First-principles data

## marcasite-type osmium diphosphide
PET-OMat-S (machine-learned potential) results
incompressibility: 205 GPa

## ZrOSe (space group P4/nmm)
HSE03 results
theoretical width of the largest electronic gap close to EF: 1.205 eV
theoretical energy separation between the highest filled and lowest empty states: 1.205 eV

## GaAl3S6 (010) surface (space group Cm), film 5.4 angstroms in thickness
HSE06@PBE results
ionization potential: 6.63 eV

## Mo2N (space group R-3m), (10-11) surface, 7.3 Å film
LDA results
surface formation energy: 2.76 J/m2

## lanthanum tantalate (space group P2/c)
PBEsol results
theoretical electronic band gap: 3.87 eV

## Au2Cu2In3Sn (space group P3m1)
LDA results
mean density of states in a window of roughly ±0.4 eV centred on EF: 0.392 states/eV per atom

## PtSeTe (11-20) surface (space group P3m1), film 5.9 angstroms in thickness
PBE results
remark: doubtful: it includes the strain energy of another functional's geometry
surface formation energy: 0.68 J/m2

## LuLa (space group P-6m2), (11-20) surface, 7.1 Å film
PBEsol results
average nearest-neighbor distance: 3.386 angstrom
slab thickness between the outermost nuclei: 5.483 angstrom
minimum atomic pair distance r_min: 3.349 angstrom